DFT results

DFT-r2SCAN run on AlCuRu(110) slab in F-43m, 9.9-Å-thick slab finished: surface energy = 0.2 J/m²
DFT-r2SCAN run on InCdScC2 in P-4m2 finished: volume = 17 Å³ per atom